With rev-vdW-DF2, we obtain for the decomposition of surface-bound CH2CC to surface-bound CHCC and hydrogen adatom on Ru(0001) (remark: this method missed its lab check) an ETS − EIS, with the adsorbed reactant as initial state of 0.69 eV. Calculations on the decomposition of surface-bound CH2CO to surface-bound CH2C and oxygen adatom on Mo(111) with rev-vdW-DF2 (remark: this method missed its lab check) yield an ETS − EIS, with the adsorbed reactant as initial state of 0.41 eV and an ETS relative to the gas-phase reactant of -2.27 eV. With rev-vdW-DF2, we obtain for the decomposition step of surface-bound cyclic C(CH2CH3)CH2CH2CH2CH2 to cyclic C(CH2CH3)CH2CH2CH2CH plus adsorbed H on Rh(111) (remark: this method missed its lab check) an ETS − EIS, with the adsorbed reactant as initial state of 0.21 eV.